Simulation summary

r²SCAN run on Ni3Sn in Pmmn finished: unscreened plasma energy of free electrons = 4.56 eV, least unscreened plasma energy over polarisations = 4.11 eV, lowest plasmon = 15.65 eV, plasmonic quality −ε1/ε2 at 633 nm = 0.44, sunlight absorbed by an opaque piece = 39 %, daylight through a 10 nm film = 33 %
r²SCAN run on Ti3Rh3Ga2 in R3m finished: states at the Fermi level = 0.15 per eV per atom